Computed values

Mn in Cmcm, neutral B interstitial, 24-atom cell
functional: LDA
density of states within about 0.4 eV of the Fermi level: 1.236 states/eV per atom

Ge2Si5C5Sn2 in R3m, #160, point defect Al_Ge (site 2 of 2), 1 in 6
functional: HSE06
density of states within about 0.4 eV of the Fermi level: 0.113 states/eV per atom

Y2Ru2BSi2 in C2/m, #12
functional: PBEsol
density of states within about 0.4 eV of the Fermi level: 0.444 states/eV per atom

Cu2RhSe4 in P2/m, #10, point defect V_Se× (next to 2 Cu and 2 Rh), 28-atom cell
functional: r2SCAN+D3(BJ)
density of states within about 0.4 eV of the Fermi level: 0.411 states/eV per atom

PdNi2Si3 in P4mm, #99, point defect Sn_Si (site 1 of 6), 1 in 24
functional: MS-B86bl
density of states within about 0.4 eV of the Fermi level: 0.300 states/eV per atom

Y6PdBi2 in P31m, #157
functional: r2SCAN+rVV10+SOC
density of states within about 0.4 eV of the Fermi level: 1.140 states/eV per atom

Ca5Sn2Sb in Fmmm, #69, point defect In_Sn, 1 in 8
functional: LDA
density of states within about 0.4 eV of the Fermi level: 0.405 states/eV per atom

CuAu11Si2 in Immm, #71, middle pair
functional: PBEsol
density of states within about 0.4 eV of the Fermi level: 0.310 states/eV per atom
interaction energy of the pair (negative for attraction): -0.052 eV

zirconium tritelluride (ZrTe3) in P21/m, #11, point defect Ti_Zr, 1 in 8
functional: r2SCAN+D3(BJ)+SOC
density of states within about 0.4 eV of the Fermi level: 0.278 states/eV per atom

MnCu2O5 in C2/m, #12, point defect Cu_Mn×, 32-atom cell
functional: r2SCAN+rVV10
density of states within about 0.4 eV of the Fermi level: 0.517 states/eV per atom

W2Si in I4/mcm, #140, point defect Ga_Si, 1 in 8
functional: AM05
density of states within about 0.4 eV of the Fermi level: 0.601 states/eV per atom

TiRuSi in Pnma, #62, point defect Hf_Ti, 1 in 8
functional: r2SCAN+SOC
density of states within about 0.4 eV of the Fermi level: 0.438 states/eV per atom

Y2Ir3Ga in P63/mmc, #194, point defect V_Y×, 36-atom cell
functional: r²SCAN
density of states within about 0.4 eV of the Fermi level: 0.678 states/eV per atom

CaMn4Al8 in Immm
functional: LDA
remark: not the ground state; doubtful
density of states within about 0.4 eV of the Fermi level: 0.767 states/eV per atom

W2ReO9 in Cmmm, #65, point defect V_O× (site 2 of 4), 24-atom cell
functional: r²SCAN
density of states within about 0.4 eV of the Fermi level: 0.298 states/eV per atom

Pt2Ge in P31m, Ir substituting for Ge (site 1 of 2), 1 in 9
functional: BEEF-vdW
density of states within about 0.4 eV of the Fermi level: 0.541 states/eV per atom

MnRuFeAl in R3m, #160
functional: r²SCAN
density of states within about 0.4 eV of the Fermi level: 0.791 states/eV per atom
spin polarisation near the Fermi level: -21.64 %
largest spin moment on one atom: 3.581 μB

LaCu2Sb2Se2O4 in I4/mmm, #139, point defect Au_Cu, 1 in 8
functional: r²SCAN
density of states within about 0.4 eV of the Fermi level: 0.256 states/eV per atom

Ti5Ru4Zn in P4/mmm, #123, point defect Zn_Ti× (site 3 of 3), 40-atom cell
functional: HISS
density of states within about 0.4 eV of the Fermi level: 0.225 states/eV per atom

PdZn7 in Fm-3m, Li substituting for Pd, 1 in 4
functional: LDA
density of states within about 0.4 eV of the Fermi level: 0.284 states/eV per atom

VMo2TaS8 in Pmm2, #25, point defect In_Mo (site 2 of 2), 1 in 4
functional: HSE06
density of states within about 0.4 eV of the Fermi level: 0.249 states/eV per atom

V4Pt5Pd in P4/mmm, #123, point defect Ir_Pt (site 3 of 3), 20% Ir
functional: SCAN
density of states within about 0.4 eV of the Fermi level: 0.774 states/eV per atom

Ti4TaC4 in I4/m, #87, point defect C_i×, 36-atom cell
functional: HSE06
density of states within about 0.4 eV of the Fermi level: 0.225 states/eV per atom

NbIr in Pmma, #51, point defect Ti_Nb (site 2 of 2), 1 in 12
functional: OFR2
density of states within about 0.4 eV of the Fermi level: 0.860 states/eV per atom